{"compound": "amorphous InGaZnO4 of low density (5.24 g/cm³)", "system": "O atom (bonded to 2 In and 1 Zn at 1.90 to 2.08 Å), defect-free, quenched sample 8", "method": "r²SCAN with semicore states", "remark": "such values missed their lab check; a learned potential made the glass", "quadrupole coupling C_Q of ¹⁷O [MHz]": 4.77}